Computed values

LAK on r2SCAN geometries run on InGaZnO4 (amorphous, quench rate = 270 K/ps), In atom (bonded to 5 O; 3.36 Å from the defect) at an O vacancy (charge +2; the missing O was bonded to 3 In and 1 Ga; nearest metals In at 2.2 Å, In at 2.3 Å, Ga at 2.3 Å, In at 2.7 Å and In at 3.4 Å) (remark: such values missed their lab check, which had only other elements; a learned potential made the glass; the structure isn't a minimum in HSE06; the sign means little, as η is near 1) finished: C_Q(¹¹⁵In) = -246 MHz
r²SCAN run on amorphous In-Ga-Zn oxide (In:Ga:Zn = 4:2:3), In atom (with a share of the trapped electrons; neighbours O at 2.13, 2.23, 2.25 and 2.27 Å; nearest metal Zn at 2.78 Å; 1.54 Å from the defect) at an O vacancy holding one H (charge -1; as H on metal; the missing O was bonded to 2 In and 2 Ga; nearest metals In at 1.5 Å, Zn at 1.7 Å, In at 2.3 Å, Ga at 2.8 Å and Ga at 3.7 Å) (remark: such values missed their lab check, which had only other elements; a learned potential made the glass; metals trap two of the electrons, and in HSE06 such forms are almost never as stable as charge +1) finished: C_Q(¹¹⁵In) = 243 MHz, quadrupolar asymmetry parameter ηQ = 0.15